Computed values

Task: estimate the HSE06 result for a (001)-oriented surface of orthorhombic BaGd₂O₄ (space group Pnma) (outermost layer O, subsurface O and Ba, from the bulk band edges).
Answer: conduction band minimum below the vacuum level 0.96 eV

Q: What does HSE06 give for a (100)-oriented surface of monoclinic SrAg₂SiSe₂S₂ (space group C2) (outermost layer Ag, subsurface SeS, from the bulk band edges)?
A: The conduction band minimum below the vacuum level is 3.56 eV.

Q: What does r2SCAN give for a (001)-oriented surface of orthorhombic SrMg₂O₃ (space group Immm) (outermost layer Mg, subsurface O, from the bulk band edges)?
A: The conduction band minimum below the vacuum level is 0.53 eV.

Q: What does HSE06 give for the (2-10) surface of C18H16CdN14O2 (space group P-1) (ending in H over H3N, from the bulk band edges)?
A: The conduction band minimum below the vacuum level is 2.39 eV.

Q: What does HSE06 give for a (103)-oriented surface of tetragonal Bi₂O₂Te (space group I4/mmm) (outermost layer O, subsurface Bi, from the bulk band edges)?
A: The conduction band minimum below the vacuum level is 4.15 eV.

Task: estimate the r2SCAN result for the (100) surface of Sr-åkermanite (Sr2MgSi2O7) (space group P-421m) (ending in O over Sr, from the bulk band edges).
Answer: conduction band minimum below the vacuum level 2.09 eV

Q: What does HSE06 give for a (100)-oriented surface of monoclinic ReO₂F₃ (space group P2₁/c) (outermost layer F, subsurface O, from the bulk band edges)?
A: The conduction band minimum below the vacuum level is 5.04 eV.

Task: estimate the HSE06 result for a (010)-oriented surface of orthorhombic ordered Hg₀.₅Cd₀.₅Te (space group Pmn2₁) (outermost layer CdTe, subsurface CdTe, from the bulk band edges).
Answer: conduction band minimum below the vacuum level 4.81 eV

Task: estimate the HSE06 result for a (010)-oriented surface of bridgmanite (MgSiO₃) (outermost layer O, subsurface Si, from the bulk band edges).
Answer: conduction band minimum below the vacuum level 0.86 eV

Q: What does r2SCAN+rVV10 give for a (001)-oriented surface of monoclinic C₉H₄MnN₂O₄ (space group P2₁/c) (outermost layer H (out of CH₂), subsurface N (out of NH), C, H (out of NH), C, N, CH (out of CH₂) and C, from the bulk band edges)?
A: The conduction band minimum below the vacuum level is 3.58 eV.

Task: estimate the r2SCAN+U result for the (111) surface of SrV4O9 (space group P4/n) (ending in O (out of VO2) over O (out of VO2), VO (out of VO2), O, VO (out of VO2) and O, from the bulk band edges).
Answer: conduction band minimum below the vacuum level 3.96 eV

Q: What does HSE06 give for a (111)-oriented surface of monoclinic GaAl₂N₃ (space group Cm) (outermost layer Ga₂AlN₃, subsurface Al₃N₃, from the bulk band edges)?
A: The conduction band minimum below the vacuum level is 1.86 eV.